Crystal & Space group & System & Method & Remark & Result \\
\hline
B2 nickel monoaluminide & Pm$\bar{3}$m, cubic & substitutional palladium impurity at the nickel site & DFT (r2SCAN) & not checked against measurements & trace of the relaxation volume tensor 5.4 Å3; slope of the defect formation energy versus biaxial strain in the (001) plane (tensile positive) -43 meV/%; ∂E$_{form}$/∂ε for [100] uniaxial loading with free lateral relaxation, tensile strain positive -13 meV/% \\
β-trisilicon tetranitride & - & oxygen interstitial complexed with an oxygen interstitial, in its lowest form at each charge & hybrid DFT (HSE06) & not checked against measurements & relaxation volume ΔV$_{rel}$ of the -2 charge state, Fermi energy at the valence band edge 11.6 Å3; relaxation volume ΔV$_{rel}$ of the -2 charge state, Fermi energy at the conduction band edge 7.2 Å3; formation energy shift per percent of tensile biaxial (001) strain, q = -2, at E$_F$ = E$_V$ -310 meV/%; minimum ∂E$_{form}$/∂ε over orientations, uniaxial tension along [100] with lateral relaxation, charge state -2, Fermi level at E$_v$ -171 meV/%; formation energy change per unit tensile strain under [100] uniaxial stress, highest value over orientations, q = -2, E$_F$ at the valence band maximum -21 meV/% \\